Simulation summary

compound; symmetry; case; method; remark; magnetic moment [μB per atom]
BaCu3O4; Cmmm; -2.25% uniaxial strain along [100], other dimensions held; r2SCAN; doubtful: the run may have ended in a false, metastable or unconverged electronic or spin state; 0.00
monoclinic Pb2FeMn3F12; C2, #5; -; SCAN+rVV10; -; 1.06
Co2Ni2AgAl5; P2/m; on the lattice of Co2Ni2CuAl5; LDA; -; 0.00
tetragonal RhPd2Fe; I-4m2, #119; -; LDA; -; 0.87